Simulation summary

According to rSCAN, RbPbBi (P6₃mc, No. 186) has a computed Eg (direct) of 0.465 eV.
At the DFT (r2SCAN) level, Cd₅Be₃S₇Te (Cm, No. 8) (-3% [010] uniaxial strain, lateral dimensions fixed) shows a computed Eg (direct) of 1.723 eV.
According to WC, CdMg3Se4 (I-42m) has a computed Eg (direct) of 1.931 eV.
According to HSEsol, Cu₆Si₂O₇ (P2/c, No. 13) has a computed Eg (direct) of 1.793 eV.
According to hybrid DFT (HSE06), ordered Cd₀.₄Hg₀.₆S (R3m, No. 160) (uniaxially strained by -1.2% along [11̄00]) has a computed Eg (direct) of 0.921 eV, an elastic strain energy of 0.626 meV atom⁻¹ and a uniaxial tensile stress (negative in compression) of -0.617 GPa.
According to DFT (LDA), C₁₈H₁₀F₃NO₆S₄ (P1̄, No. 2) (P = 1 GPa) has a computed Eg (direct) of 0.841 eV.
According to sX-LDA, C₂₆H₈F₄N₄S₂ (P2₁/c, No. 14) has a computed Eg (direct) of 0.472 eV.
At the hybrid DFT (HSE06) level, FrAg2CuTe2 (C2/m) shows a computed Eg (direct) of 2.933 eV, a VRH shear modulus G of 4.76 GPa, a VRH-averaged elastic modulus E of 12.19 GPa, a Voigt-Reuss-Hill Poisson ratio ν_VRH of 0.281, a polycrystalline longitudinal sound velocity of 1.744 km/s and a speed of sound (shear waves, polycrystal) of 0.962 km/s.
At the hybrid DFT (HSE06) level, BaCdAsF (P4/nmm, No. 129) shows a computed Eg (direct) of 1.710 eV.
At the M06-SX level, ordered Al₀.₅In₀.₅B₄P₃Sb₂ (Pm, No. 6) (uniaxially strained by -2% along [010]) shows a computed Eg (direct) of 0.658 eV.
According to hybrid DFT (HSE06), ilmenite-type CuVO₃ (R3̄, No. 148) (uniaxially strained by +4.5% along [0001]) has a computed Eg (direct) of 1.564 eV.
According to DFT (LDA), BaGa₂Te₄ (Cccm, No. 66) (in the unit cell of SrGa₂Te₄) has a computed Eg (direct) of 0.492 eV.
According to MN12-SX, Al₄ZrGeS₁₀ (Amm2, No. 38) (under biaxial strain of -1% in the (100) plane) has a computed Eg (direct) of 1.368 eV.
According to HSE06+D3(BJ), zirconium triselenide (ZrSe₃) (Cmcm, No. 63) has a computed Eg (direct) of 1.293 eV.
According to DFT (LDA), C13H17F2N5O2Pt (P-1) has a computed Eg (direct) of 1.249 eV.
At the hybrid DFT (HSE06) level, Pb4Cd2O4BrCl3 (P1) (-1.5% biaxial strain in the (010) plane) shows a computed Eg (direct) of 3.518 eV and a direction-averaged hole mass mh (harmonic mean) of 1.122 m0.
According to TASK, MgZnCo4S8 (F-43m) (-1% biaxial strain in the (111) plane) has a computed Eg (direct) of 1.220 eV.
According to hybrid DFT (HSE06), ordered Cs₀.₅K₀.₅IO₃ (Pm, No. 6) has a computed Eg (direct) of 4.211 eV and a median optical transition energy of 10.10 eV.
According to r²SCANh, Mg₂Sc₂O₅ (P6₃/mmc, No. 194) (-4.5% [11̄00] uniaxial strain, lateral dimensions fixed) has a computed Eg (direct) of 4.892 eV.
At the DFT (r2SCAN) level, NaFeS₂ (I4̄2d, No. 122) (in the unit cell of AgFeS₂) shows a computed Eg (direct) of 1.367 eV.
At the rVV10 level, C₁₂H₁₂S₄ (P2₁/c, No. 14) (P = 4 GPa) shows a computed Eg (direct) of 0.993 eV.
According to DD-RSH-CAM, RbNiO6I (P312) (at 6 GPa) has a computed Eg (direct) of 4.893 eV and a median optical transition energy of 8.952 eV.
According to HSE06+D3, C₁₆H₂₄Cl₂N₂O₄ (P1̄, No. 2) (ε_biax = +2% in the (001) plane, all other strains zero) has a computed Eg (direct) of 2.598 eV, an elastic strain energy of 0.063 meV atom⁻¹ and a mean in-plane stress σ∥ (positive = tensile) of 0.546 GPa.
According to evGW0@r²SCAN, ordered RbPbAs₀.₅P₀.₅ (R3m, No. 160) has a computed Eg (direct) of 0.675 eV.